{"formula": "trigonal NiCuSb2", "sg": "P-3m1, #164", "case": "ε_biax = -2% in the (11-20) plane", "xc": "DFT-r2SCAN", "minimum optical phonon frequency ω_min at the Γ point (imaginary modes negative) [cm-1]": 111.2}